Calculated properties

Crystal  Space group  Theory  Maximum M2 (longitudinal acoustic mode) [10⁻¹⁵ s³/kg]  max. Brillouin FOM (n⁷p²/ρv) [10⁻⁹ m² s/kg]  Pressure coefficient of the mean refractive index [10⁻³ per GPa]  Maximum stress-optic coefficient [per TPa]
Ba₂Zr₇O₁₆  R3̄, No. 148  r2SCAN+rVV10  0.39  28.9  0.25  5.01